Computed values

NiSn in Pnma by LDA (remark: doubtful: it includes the strain energy of another functional's geometry) → formation energy from the elements -0.27 eV/atom; vs lab value: NiSn (phase not stated): formation enthalpy = -62.7 kJ/mol (298 K)
CoNiPBr in No. 156 by PBE → formation energy from the elements 0.01 eV/atom
BiTaO4 in Cmmm by PBE → formation energy from the elements -2.03 eV/atom
BiSb in R3m by WC (remark: doubtful: it includes the strain energy of another functional's geometry) → formation energy from the elements 0.01 eV/atom
TaNb2N3 in No. 12 by PBEsol → formation energy from the elements -1.34 eV/atom
MoReSe4 in No. 187 by PBEsol (remark: doubtful: it includes the strain energy of another functional's geometry) → formation energy from the elements -0.41 eV/atom
In2CN in R-3m by r²SCAN → formation energy from the elements 0.74 eV/atom
ZnCo2Ge in No. 225 by vdW-DF-cx (remark: doubtful: it includes the strain energy of another functional's geometry) → formation energy from the elements -0.21 eV/atom
ZrPt3S6Se2 in P3m1 by PBEsol (remark: doubtful: it includes the strain energy of another functional's geometry) → formation energy from the elements -0.74 eV/atom
W3Ta in No. 10 by PBE → formation energy from the elements -0.07 eV/atom
TaNbN2 in P-6m2 by PBE → formation energy from the elements -1.17 eV/atom
WMoO6 in No. 25 by PBEsol (remark: doubtful: it includes the strain energy of another functional's geometry) → formation energy from the elements -2.09 eV/atom
MoCu2Al in No. 216 by LAK (remark: doubtful) → formation energy from the elements 0.10 eV/atom
Na3CuI4 in No. 215 by MACE-MPA-0 (machine-learned potential) → formation energy from the elements -1.06 eV/atom
Na3Bi2PS6 in No. 164 by SevenNet-l3i5 (machine-learned potential) → formation energy from the elements -0.59 eV/atom
SnGe2Si2 in No. 8 by MACE-MPA-0 (machine-learned potential) → formation energy from the elements 0.07 eV/atom
Heusler Ni2MgSn by PBE → formation energy from the elements -0.28 eV/atom
K4BiAsO5 in No. 38 by PBEsol+D3 → formation energy from the elements -1.43 eV/atom
HoFe4C4 in No. 137 by PBE → formation energy from the elements 0.12 eV/atom
InAl5Sb6 in P3m1 by r²SCAN (remark: doubtful: it includes the strain energy of another functional's geometry) → formation energy from the elements -0.26 eV/atom
barium carbonate (BaCO3) in No. 194 by MACE-MPA-0 (machine-learned potential) → formation energy from the elements -2.35 eV/atom; vs lab value: BaCO3 (witherite, Pnma): formation enthalpy = -1213 kJ/mol
CaMn4Al8 in No. 139 by PBE → formation energy from the elements -0.27 eV/atom
MnGa4 in No. 229 by rVV10 (remark: doubtful: it includes the strain energy of another functional's geometry) → formation energy from the elements -0.16 eV/atom
MgNbO3 in No. 221 by MACE-MPA-0 (machine-learned potential) → formation energy from the elements -2.21 eV/atom
tungsten triselenide (WSe3) in No. 221 by PBEsol → formation energy from the elements 0.26 eV/atom
Au2ZnGeS4 in No. 121 by PET-MAD-S 1.6 (machine-learned potential) → formation energy from the elements -0.31 eV/atom
TaNb3S8 in No. 10 by LDA → formation energy from the elements -1.19 eV/atom
Rb5Cl3Br2 in No. 71 by PET-OMat-S (machine-learned potential) → formation energy from the elements -2.00 eV/atom
Ag3Cu3Sn2 in No. 160 by PBEsol → formation energy from the elements 0.10 eV/atom
Li2TaNbO6 in No. 146 by WC → formation energy from the elements -2.70 eV/atom
monoclinic niobium ditelluride by PET-OMAD-S (machine-learned potential) (remark: doubtful: it includes the strain energy of another functional's geometry) → formation energy from the elements -0.47 eV/atom
Au3PdSb in P2/m by PET-OMat-S (machine-learned potential) → formation energy from the elements -0.06 eV/atom